Computed values

With r2SCAN+rVV10, we obtain for PuIBrF [R3m, rhombohedral] a μ_0M_s of 0.53 T.
Calculations on SrPaUS6 [P-31c] with r2SCAN+rVV10 yield a μ_0M_s of 0.046 T.
With DFT (r2SCAN), we obtain for CoCuAs [P4/nmm] a μ_0M_s of 0.17 T and a P(EF) of 47 %.
With DFT (r2SCAN), we obtain for ordered Hf0.5Zr0.125Ti0.375 [Pmm2, orthorhombic] a μ_0M_s of 0.044 T and a P(EF) of -4 %.